Simulation summary

Compound & Space group & Case & Method & Remark & Result \\
\hline
monoclinic HfO$_2$ & P2$_1$/c & interstitial Ir, charge +2, spin 1/2, about Ci symmetry, nucleus: O with 1 Ir at 2.01 Å and 3 Hf at 2.13 to 2.23 Å, 2.01 Å from the atom with the most spin, mean of 2 alike & r2SCAN on HSE06 geometries & in a test radical the isotropic part was over 25% off the all-electron value & ¹⁷O hyperfine coupling (A$_{xx}$ + A$_{yy}$ + A$_{zz}$)/3 -3.67 MHz; ¹⁷O dipolar hyperfine coupling T (A∥ = a$_{iso}$ + 2T) -3.86 MHz \\
a-GeO$_2$ & - & one triplet O2 molecule, at one cell's bottleneck, in a ring of 7 Ge and 7 O atoms, centred 2.24 Å from the nearest atom of the undisturbed glass, closest contact O to O 2.53 Å & r2SCAN+rVV10 & a learned potential made the glass; the search can miss sites where the gas takes an electron or reacts & hop distance over the barrier 6.3 angstrom; maximum net host-atom displacement Δr$_{max}$ for the jump 0.5 angstrom; E$_m$ of that single hop from its higher-energy site (coarser settings) 0.52 eV; E$_{TS}$ − E(deeper site) for that single hop at coarser settings 0.58 eV \\
a-In-Ga-O (cation ratio In:Ga = 1:1) & - & O atom (bonded to 1 In and 2 Ga; 2.62 Å from the defect) at an O vacancy (charge +2; the missing O was bonded to 1 In and 3 Ga; nearest metals Ga at 2.2 Å, Ga at 2.3 Å, Ga at 2.3 Å, In at 2.7 Å and Ga at 3.0 Å) & DFT-r2SCAN & not checked against measurements; a learned potential made the glass; without the cell's charged background, about 0.2 eV higher per unit of positive charge; with the core hole its sign may differ & initial-state O 1s core-level binding energy shift relative to the O average in the defect-free film 0.99 eV; initial-state ΔBE(O 1s) vs. the same atom without the defect 0.49 eV \\
bare Rh(111) facet & - & reaction CCTBA → CO* + C11H10Co2O5* (dissociative adsorption), 0.99 nm² supercell & RPBE//r2SCAN+rVV10 & r2SCAN+rVV10 missed its lab check on barriers; its electronic state is in doubt; other bonds change too; r2SCAN+rVV10's magnetism here may be an artefact & reverse activation barrier E$_a$(rev) 1.74 eV \\
clean GaN(10-10) surface & - & C atom (in C2H5Al; bonded to 2 H, C and Al) of reacted AlEt3 (split into C2H5Al (on Ga and N) and 2 × C2H5 (on Ga)), adsorbed at an areal density of 1.01/nm² & HSE06 ΔSCF on r2SCAN+rVV10 geometries & its lab check passed, but had no case like this; other products may be lower & BE(C 1s) relative to E$_{vac}$ of the surface prior to adsorption (single-line experimental calibration) 289.29 eV \\
single aluminum adatom at an A-type step, with its square microfacet, on Ti(0001) & - & - & transition-state theory on PBEsol & the same calculation in r2SCAN+rVV10 missed its lab check on barriers & step-edge diffusion hop rate per path along the lower side of the step at 25 °C 3.9e+06 s⁻¹; step-edge diffusion hop rate per path along the lower side of the step at 100 °C 6.4e+07 s⁻¹; step-edge diffusion hop rate per path along the lower side of the step at 250 °C 1.6e+09 s⁻¹; step-edge diffusion hop rate per path along the lower side of the step at 400 °C 9.3e+09 s⁻¹ \\
the transition state for diffusion of N into the Al-terminated NiAl(100) surface & - & the most weakly bound atom of an adsorbed layer of 10.6 N atoms/nm² (7 per cell), with the others left on the surface, between its most stable site on the surface and that up to 2.15 Å deep & rev-vdW-DF2 & - & vertical position of N above the clean surface's outermost atoms -0.01 angstrom; r(N–N) to the nearest neighbouring N atom 1.51 angstrom; nearest-neighbor N–Al distance 1.82 angstrom; nearest-neighbor N–Ni distance 1.84 angstrom; distance from N to its nearest N neighbor in the adlayer 1.51 angstrom; net charge on nitrogen (Bader partitioning) -1.22 e \\
beta-Si$_3$N$_4$ & P6$_3$/m & Cd-on-Si substitution, charge -1, spin 1/2, about Cs symmetry, nucleus: N with 3 Si at 1.72 to 1.74 Å, 2.73 Å from the atom with the most spin, mean of 2 alike & DFT-HSE06 & - & smallest-magnitude principal value of the ¹⁴N hyperfine tensor 0.02 MHz; ¹⁴N principal hyperfine coupling constant (middle by magnitude) 0.03 MHz; ¹⁴N hyperfine A-tensor eigenvalue with the largest absolute value 4.66 MHz; core contribution to A$_{iso}$(¹⁴N) -1.33 MHz \\
hydroxyl-covered wurtzite-type ZnO(0001) bearing 5.6 bridge-bonded OH groups per square nanometer & - & surface Zn atom (bonded to 4 O; 1.3 Å below the adsorbate-free surface's top heavy atom; one of 3 alike) beside the adsorbed product of the step O-H* + InEt3 → O-InEt2* + C2H6, adsorbed at an areal density of 0.92/nm² & r2SCAN+rVV10 & the slab has an unscreened polarization field; the product may have lower forms & minimum Zn–O bond length 1.96 angstrom; longest Zn–O bond length 2.06 angstrom \\
(01-12) surface of α-AlF$_3$ at its pentacoordinate site & - & reaction Al(N2H4)2* + 3 F* → Al vacancy + AlF3(N2H4)2(g) at a top Al atom (originally bonded to 5 F), 1.92 nm² supercell & ωB97M-V//r2SCAN+rVV10 & not checked against measurements; a state may be metastable & energy change on desorption of the etch product 5.93 eV \\
reaction Ru(CH2CHCHCH2)(PhEt)* → Ru(cyclo[C(CH2CH2)CHCHCHCHCH])(CH2CHCHCH2)* + H* on Ru(10-15) precovered with 11.8 H per nm² & - & 1.69 nm² cell, PhEt: ethylbenzene & r2SCAN+rVV10//rev-vdW-DF2 & the same calculation in rev-vdW-DF2 missed its lab check on clean surfaces' barriers; an adsorbate's ring lies on the surface, and has nearly left its metal & energy barrier for the surface reaction from the adsorbed initial state 1.13 eV \\
Ge on Si's site near the interface of SiO2 on Si0.75Ge0.25(001) strained to Si & - & site in the amorphous SiO$_2$ film, 3.3 Å off interface 2, CN = 4 (O) & TASK & one site in one model; shallow levels aren't counted & stable charge state across the Si$_{0.75}$Ge$_{0.25}$ band gap 0.00 e \\
gas-phase abstraction Nb((CH3)3CN)(N(CH3)2)3 + CH3 → Nb(CH3C(CH2)(CH3)N)(N(CH3)2)3 + CH4 & - & - & r2SCAN-D4//ωB97X-D3(BJ) & the same calculation in ωB97M-V missed its lab check on transition metals' reaction enthalpies & 298 K reaction enthalpy -10.3 kJ mol⁻¹ \\
Cl-passivated Si(001)-2×1 & - & band of the symmetric Si-Cl stretch of Cl bonded to Si (mixed with the Ge-Si stretch of Si bonded to three Cl and Ge; one mode per cell) at the reacting site after the step SiCl2(g) + Cl* → SiCl3* (at a surface Ge atom next to Si), 2.4 nm² surface cell & rev-vdW-DF2 & the product may have lower forms & harmonic frequency 490 1/cm \\
a-InGaZnO (In:Ga:Zn = 4:1:1) & - & O atom (neighbours In at 2.00 Å (which has 5 O), In at 2.12 Å (5 O), In at 2.15 Å (6 O)), defect-free, melt-quenched sample 6, broadened by 1 eV, energy scale aligned to the experimental peak of ZnO & LAK with a full core hole on r2SCAN geometries & not checked against measurements; a learned potential made the glass & peak absorption cross section at the oxygen K edge (1st peak out of 4) 0.75 Mb; oxygen K-edge photoabsorption cross section at peak 2 of 4 0.61 Mb; O K-edge XANES intensity at the top of peak 3 of 4 (as a cross section) 0.82 Mb; O K-edge XAS peak cross-section (peak 4 of 4) 0.49 Mb \\
InGaZnO$_4$ (amorphous, surface OH: 6.9 nm⁻²) & - & loss peak (mostly the antisymmetric C-H stretch of CH3 bonded to Ga) in the infrared difference spectrum (after less before, reacting groups only, field normal to the surface, 20 cm-1 line width) of the step O-GaMe2* + H2O → O-GaMe(OH)* + CH4 (earlier: GaMe3 binds at O-H and loses Me as CH4), 1.2 nm² surface cell & r2SCAN+rVV10 & such values missed their lab check in r2SCAN+rVV10; one small patch, and a learned potential made the glass; the product may have lower forms & harmonic frequency 3099 1/cm \\
CH$_3$OH* → CH$_3$O* + H* on Ir(111) at a MeCp precoverage of 1.9 nm⁻² & - & supercell area of 1.61 nm² & RPBE//rev-vdW-DF2 & any barrier to entering the layer is left out & apparent activation energy relative to the gas-phase reactant 0.97 eV \\
reaction Pt(acac)2(g) + 6 O2(g) → Pt(s) + 6 CO2(g) + 4 CO(g) + 7 H2(g) & - & acac: acetylacetonate & rev-vdW-DF2 & this method missed its lab check, putting depositions too far uphill & electronic energy change of the reaction, ΔE -18.45 eV; ΔG$_{rxn}$ (200 °C, each gas at 1 bar) -26.21 eV; ΔG$_{rxn}$ (300 °C, each gas at 1 bar) -27.52 eV; ΔG$_{rxn}$ (400 °C, each gas at 1 bar) -28.84 eV \\
Ge(100)-(2×1), with one I on each dimer atom & - & etch step (*Ge)2(*GeI)GeI + HI(g) → (*Ge)2GeI2 + *GeHI (HI breaking the Ge-Ge dimer bond), 1.28 nm² cell & r2SCAN+rVV10 & - & Δμ$_⊥$ per cell (initial surface → TS, outward positive) -0.07 e Å; transition-state Hirshfeld charge of the reacting iodine atom -0.07 e; transition-state Hirshfeld charge of the reacting hydrogen atom -0.04 e; outward dipole moment of the cell with the products adsorbed, relative to the unreacted surface 0.01 e Å \\
Cu(111) with no preadsorbed species & - & band of the antisymmetric Ru-O stretch of O bonded to three Cu and Ru (mixed with the symmetric Cu-O stretch of O bonded to three Cu; antisymmetric Cu-O stretch of O bonded to three Cu and Ru; one mode per cell) at the reacting site after the step RuO4 → RuO3* + O*, 0.9 nm² surface cell & rev-vdW-DF2 & such values missed their lab check in r2SCAN+rVV10; the product may have lower forms & harmonic frequency 516 1/cm \\
a-InGaZnO (In:Ga:Zn = 1:4:1) & - & In atom (bonded to 6 O; 3.95 Å from the defect) at an O vacancy (charge 0; the missing O was bonded to 1 In and 2 Ga; nearest metals Ga at 1.3 Å, In at 1.9 Å, Ga at 2.0 Å, Zn at 3.3 Å and Ga at 3.4 Å) & HSE06 on r2SCAN geometries & such values missed their lab check, which had only other elements; a learned potential made the glass & ¹¹⁵In quadrupole coupling C_Q (eQV_zz/h) -175 MHz \\
a 6-layer stack of WS2 in AbA CaC AbA BcB CaC AbA stacking & - & sites lettered from the bottom, anions in capitals & DFT (LDA) & not checked against measurements & interlayer gap d between layers 1 and 2 from the bottom, measured between facing atomic planes 2.936 angstrom; interlayer gap d between layers 2 and 3 from the bottom, measured between facing atomic planes 2.942 angstrom; interlayer gap d between layers 3 and 4 from the bottom, measured between facing atomic planes 2.942 angstrom; interlayer gap d between layers 4 and 5 from the bottom, measured between facing atomic planes 2.940 angstrom; interlayer gap d between layers 5 and 6 from the bottom, measured between facing atomic planes 2.934 angstrom \\
a-In-Zn-O (cation ratio In:Zn = 5:1) & - & In atom (bonded to 6 O at 2.09 to 2.38 Å), defect-free, melt-quenched sample 6 & LAK on r2SCAN geometries & such values missed their lab check, which had only other elements; a learned potential made the glass & ¹¹⁵In quadrupole coupling C_Q (eQV_zz/h) 289 MHz \\
C-substituted m-phase Hf$_{0.5}$Zr$_{0.5}$O$_2$ (P21/c) with an anion-site C fraction of 1.56% and a compensating O-vacancy fraction of 1.56% & - & 0 GPa, Hf$_{16}$Zr$_{16}$CO$_{62}$ quasirandom supercell, single configuration & DFT (LDA) & not checked against measurements & energy relative to the polar orthorhombic Pca2_1 phase -53.9 meV per formula unit \\
hydroxylated monoclinic ZrO2(-111), with 2.3 terminal OH, 2.3 bridging OH and 2.3 H2O per nm² & - & reaction O-H* + AlCl3 → O-AlCl2* + HCl (first ligand exchange), 1.33 nm² cell & RPBE//r2SCAN+rVV10 & not checked against measurements; other bonds change too & reaction energy from separated reactants to separated products -0.87 eV; reaction energy ΔE from non-interacting reactants to adsorbed products, desorption not included -1.08 eV; ΔE for desorption of the volatile product 0.21 eV \\
amorphous InGaZn$_4$O$_7$ with an amorphous HfO$_2$ overlayer & - & Hf atom (bonded to 6 O at 1.96 to 2.26 Å; 3.0 Å from the defect's centre; 3.0 Å into the amorphous HfO2 from the interface) at an O vacancy with added 2 H (charge +4; 1.8 Å into the amorphous HfO2 from the interface) in a stack & DFT-HSE06 & one small model of the interface; includes a wider rearrangement of the stack; the passivant doesn't stay bonded at the defect & IAO partial charge on Hf in the ground state 1.56 e \\
a-InGaZnO (In:Ga:Zn = 2:3:1) & - & O atom (bonded to 3 Ga; to 1 In and 3 Ga without the defect; 3.18 Å from the defect) at an O vacancy (charge +2; the missing O was bonded to 1 In and 2 Ga; nearest metals Ga at 2.3 Å, Ga at 2.4 Å, In at 2.6 Å, Zn at 2.8 Å and Ga at 3.1 Å) & LAK on r2SCAN geometries & such values missed their lab check; a learned potential made the glass; includes a lasting rearrangement of the glass & ¹⁷O quadrupolar coupling constant C_Q 3.87 MHz \\
alpha-quartz SiO$_2$ & P3$_2$21 & complex formed by interstitial Li and a B-on-Si substitution, charge -1, spin 1/2, about C1 symmetry, nucleus: O with 2 Si at 1.60 to 1.75 Å and 1 Li at 2.09 Å, 1.75 Å from the atom with the most spin & DFT-HSE06 & this charge is never the stable one & ¹⁷O hyperfine coupling (A$_{xx}$ + A$_{yy}$ + A$_{zz}$)/3 -203 MHz; ¹⁷O dipolar hyperfine coupling T (A∥ = a$_{iso}$ + 2T) -14.4 MHz; ¹⁷O quadrupole coupling constant -4.70 MHz; η$_Q$ 0.19; Voronoi spin population of the atom 0.113 electrons; spin-up minus spin-down s occupation in the atom's PAW sphere 0.021 electrons \\
GaAl7N8 & Cm & Sr on Ga's site, an ordered alloy, with the pure elements as reservoirs & r2SCAN with HSE06 band edges & not converged with the cell's size; not checked against measurements & midgap formation energy 3.21 eV; favored charge state for the Fermi level at the gap center -1 e \\
MoO$_2$Cl$_2$/Ni(100), clean surface & - & molecular adsorption, coverage 1.04 nm⁻² & vdW-DF2 & at best metastable, as a reacted form is lower in r2SCAN+rVV10 & shortest bond from adsorbate Mo to surface Ni 2.58 angstrom \\
MoSi2 & I4/mmm & cleavage through a sheet of Ta on Mo sites in the (001) plane, C11b structure, 2.44 Ta per nm² or 1 per 4 primitive cells of the plane, neutral cell, cut between atomic planes 1.33 Å apart, with Si outermost on both sides & DFT-r2SCAN & not checked against measurements & rigid ΔW$_{sep}$ per Ta atom (doped minus pure crystal) -0.07 eV; maximum traction under rigid separation 34.8 GPa; relative shift of the maximum traction from the pure-crystal value -1.5 % \\
bimolecular gas-phase addition step HF + WO$_2$Cl$_2$ → WO(OH)Cl$_2$F & - & - & ωB97M-V//ωB97X-D3(BJ) & not checked against measurements & 298 K reaction enthalpy -67.0 kJ mol⁻¹; ΔG$_r$ at 1 bar and 100 °C -16.3 kJ mol⁻¹; ΔG$_r$ at 1 bar and 200 °C -2.5 kJ mol⁻¹; ΔG$_r$ at 1 bar and 300 °C 11.2 kJ mol⁻¹; ΔG$_r$ at 1 bar and 400 °C 24.7 kJ mol⁻¹ \\